formula  system  method  unit-cell edge length a [Å]  lattice parameter b [Å]  mean nearest-neighbour distance [Å]  thickness d from the bottommost to the topmost atom [Å]  shortest bond length from W to its first coordination sphere [Å]  maximum first-shell W–neighbour separation r_max [Å]
ReMoWS₆  atomically thin sheet  r²SCAN  3.175  16.79  2.386  3.129  2.400  2.415